Simulation summary

With r2SCAN, we obtain for a (001)-oriented surface of Dy$_{2}$Ta$_{3}$Ge$_{4}$ (space group Pnma, No. 62) a work function of 3.94 eV.